Simulation summary

Ru2CoNi2Al5 [P4mm], (110) surface, 4.2 Å film by HSEsol -> density of electronic states g(E) within roughly 0.2 eV on either side of the Fermi level 0.417 states/eV per atom
Ag4Cu5 [P3m1] by LAK -> density of electronic states g(E) within roughly 0.4 eV on either side of the Fermi level 0.283 states/eV per atom
SrI2 [R-3m] by rVV10 -> orientationally averaged effective hole mass (harmonic average) 0.638 m_e
YbPd2Si, slab cut parallel to the (010) plane, thickness of about 10 Å, with substitution of the outermost Pd by Au by r²SCAN -> calculated bandgap energy 0.00 eV
Ge7S3SeTe3 [P1], neutral vacancy on the Se sublattice, 70-atom host supercell by GGA-PBEsol -> average outward displacement of the defect's nearest neighbors -0.589 Å, max. displacement of host atoms 3.096 Å
InGa7Te4S4 [P3m1], substitutional As on the Te site (site 2 of 4), 1/12 substitution by PET-OMAD-S+D3(BJ) (machine-learned potential) -> substitution energy E_sub 0.54 eV
CsPb2F5 [I4/mmm], (100) surface, 9.4 Å film by GGA-PBEsol (remark: doubtful: the cells may differ in a second way, such as a distortion that only some of them made, so their differences needn't come from the stated change) -> ionization potential (IP) 5.66 eV
NaVF4 [P21/c], (001) surface, 7.3 Å film by GGA-PBEsol -> ionization potential (IP) 4.03 eV